First-principles data

Task: estimate the PET-OMat-S (machine-learned potential) result for famatinite-type Ga0.75Al0.25As ((100) biaxial strain, ε∥ = +1.5%, ε⊥ = 0) (remark: without LO-TO splitting).
Answer: highest optical phonon frequency at Γ 331 cm-1

Task: estimate the SevenNet-l3i5 (machine-learned potential) result for SnHfSr2N4 (space group #12) (remark: without LO-TO splitting).
Answer: highest optical phonon frequency at Γ 563 cm-1

Task: estimate the vdW-DF-C09 result for CaH2 (calcium dihydride) (space group #225) (remark: without LO-TO splitting).
Answer: highest optical phonon frequency at Γ 971 cm-1

Q: What does EAM (force field) give for Ti2TaCo6Al3 (space group Pmm2) (remark: without LO-TO splitting)?
A: The highest optical phonon frequency at Γ is 350 cm-1.